Computed values

According to PBE0, cubic Pb2ZrTiO6 (Fm-3m) has a computed smallest direct gap of 4.685 eV.
According to AM05, matlockite-type PbFI has a computed smallest direct gap of 1.940 eV.